DFT results

| Compound | Space group | Case | Method | Work function [eV] |
|---|---|---|---|---|
| La2Co3NiP4 | P-4m2 | (001) slab, top layer half a plane of P, then CoNi | r2SCAN | 4.7 |
| YbNi | Pnma | (001) surface, ending in YbNi over YbNi | r2SCAN | 3.0 |
| CaAu5Zn | I-4m2 | (100) slab, top layer 2 Au, then CaAuZn | r2SCAN | 4.6 |
| Mg2Ga | P-62c | (10-11) slab, top layer half a plane of Mg, then Mg and Ga | r2SCAN | 3.7 |
| Sr6Ge5N2 | Pmmn | (001) slab, top layer 2 Sr, then 2 Ge | r2SCAN | 3.0 |
| Co3Ru | P-6m2 | (10-10) slab, top layer 2 Co, then CoRu | r2SCAN | 4.8 |
| La2Mg4CoCu | Amm2 | (100) slab, top layer half a plane of LaCo, then Mg | r2SCAN | 2.6 |
| TiRuRhGa | F-43m | (100) slab, top layer half a plane of RuRh, then TiGa | r2SCAN | 3.6 |
| Ba5Al5Si | P-6m2 | (10-10) slab, top layer Al, then Ba2Si | r2SCAN | 2.5 |
| Ir2MnGa | Fm-3m | (100) slab, top layer MnGa, then 2 Ir | r2SCAN | 3.0 |
| Pt3Cd | Cmmm | (010) slab, top layer PtCd, then 2 Pt | r2SCAN | 4.8 |
| Ag2ZnSnTe3S | Cm | (010) slab, top layer Ag, then Te | r2SCAN+rVV10 | 5.3 |
| TiRuP | P-62m | (0001) slab, top layer Ti3P, then Ru3P2 | r2SCAN | 4.1 |
| Ti4Ni2O | Fd-3m | (110) surface, ending in 2 Ti over TiO | r2SCAN | 3.5 |
| Sc3CuO | Cmcm | (010) slab, top layer 2 Sc, then 2 Cu | r2SCAN | 2.8 |
| Y4Fe3B6 | C2/m | (110) surface, ending in half a plane of Y over Y, 2 B and Fe | r2SCAN | 2.7 |
| Y2Co3Si5 | Ibam | (010) slab, top layer Si, then YCo | r2SCAN | 3.9 |
| La2AuP2O | C2/m | (001) surface, ending in P over Au | r2SCAN | 4.7 |
| Ca4Ag3Bi | R-3m | (01-18) slab, top layer Ag, then Ca | r2SCAN | 3.0 |
| V3Mo3Sb2 | R32 | (10-11) surface, ending in half a plane of V over VMoSb | r2SCAN | 4.0 |
| TaNbC | P3m1 | (01-11) slab, top layer Nb, then C | r2SCAN | 4.4 |
| Zr2Cu2Si2AsP | P4mm | (101) slab, top layer P, then CuSi | r2SCAN | 5.0 |
| Ni3Cu | P-6m2 | (10-11) surface, ending in Ni over Ni and Ni | r2SCAN | 4.7 |
| RhAs3 | Im-3 | (110) surface, ending in half a plane of As over 2 As | r2SCAN | 4.8 |
| Y2Cr2C3 | C2/m | (20-1) slab, top layer Y, then C | r2SCAN | 3.2 |
| Y5Al3C4 | P4/mbm | (110) slab, top layer half a plane of Al, then Al | r2SCAN | 3.6 |
| zinc-blende HgSe | - | (111) slab, top layer Se, then Hg | r2SCAN+rVV10 | 6.4 |
| SrMg2Ir | Cmcm | (001) surface, ending in Mg over SrIr | r2SCAN | 3.4 |
| Sr3CaRhO6 | R-3c | (02-21) slab, top layer O (out of SrCaO2), then Sr | r2SCAN | 3.2 |
| Nb6SbTe | Pm-3 | (110) slab, top layer 2 Nb, then 2 Nb and 2 Nb | r2SCAN | 3.5 |
| Sc2Nb3Si4 | Pnma | (100) slab, top layer half a plane of Sc, then Si | r2SCAN | 3.5 |
| Sc6Ir7Al16 | Fm-3m | (100) slab, top layer 4 Al, then Sc4Ir3 | r2SCAN | 3.9 |